| compound | space group | case | functional | remark | result |
|---|---|---|---|---|---|
| tetragonal Mg$_{4}$Rh$_{5}$Zn (110) | P4/mmm | 8.7 Å film | HSE06 | doubtful: it includes the strain energy of another functional's geometry | specific surface energy 1.67 J m⁻² |
| In2Ga5As5Sb2 | Cm | - | r2SCAN+rVV10 | - | calculated energy gap between occupied and unoccupied states 0.000 eV |